Simulation summary

| formula | case | functional | remark | E_seg,min (from a substitutional site in bulk WSi2, negative if bound) [eV] |
|---|---|---|---|---|
| Al_Si substitutional defect at the (114) symmetric [1-10]-tilt grain boundary in C11b WSi2 | 1 solute atom per 0.82 nm² | r2SCAN | not checked against measurements | 0.05 |